DFT results

1. BaGa4O7 (C2/c), temperature: 300: DFT-HSE06 phonon thermal conductivity along c at room temperature from Boltzmann transport calculations with the HSE06 hybrid functional 6.65 W m-1 K-1
2. Mg2In2SeS4 (P-3m1), temperature: 300: HSE06+D3 phonon thermal conductivity along c at room temperature from Boltzmann transport calculations with the HSE06 hybrid functional 2.20 W m-1 K-1
3. LiAgO (I4/mmm), temperature: 300: DFT-HSE06 phonon thermal conductivity along c at room temperature from Boltzmann transport calculations with the HSE06 hybrid functional 5.25 W m-1 K-1
4. thortveitite-type In2Si2O7, temperature: 300: DFT-HSE06 phonon thermal conductivity along c at room temperature from Boltzmann transport calculations with the HSE06 hybrid functional 10.39 W m-1 K-1
5. Cu2ZnSnSeS3 (Cm), temperature: 300: DFT-HSE06 phonon thermal conductivity along c at room temperature from Boltzmann transport calculations with the HSE06 hybrid functional 7.62 W m-1 K-1
6. beta-SnB4O7, temperature: 300: DFT-HSE06 phonon thermal conductivity along c at room temperature from Boltzmann transport calculations with the HSE06 hybrid functional 7.80 W m-1 K-1
7. CuIn2AsTe2 (I-4m2), temperature: 300: DFT-HSE06 phonon thermal conductivity along c at room temperature from Boltzmann transport calculations with the HSE06 hybrid functional 5.91 W m-1 K-1
8. ordered CdTe0.25Se0.75 (R3m), temperature: 300: DFT-HSE06 phonon thermal conductivity along c at room temperature from Boltzmann transport calculations with the HSE06 hybrid functional 4.91 W m-1 K-1
9. ZnCrO4 (Cmcm), temperature: 300: DFT-HSE06 phonon thermal conductivity along c at room temperature from Boltzmann transport calculations with the HSE06 hybrid functional 2.31 W m-1 K-1
10. Mg2GaAsN4 (Pmn2_1), temperature: 300: DFT-HSE06 phonon thermal conductivity along c at room temperature from Boltzmann transport calculations with the HSE06 hybrid functional 67.67 W m-1 K-1
11. CdGaSbTe (R3m), temperature: 300: DFT-HSE06 phonon thermal conductivity along c at room temperature from Boltzmann transport calculations with the HSE06 hybrid functional 6.88 W m-1 K-1
12. SrCu2O2 (I4_1/amd), temperature: 300: DFT-HSE06 phonon thermal conductivity along c at room temperature from Boltzmann transport calculations with the HSE06 hybrid functional 2.44 W m-1 K-1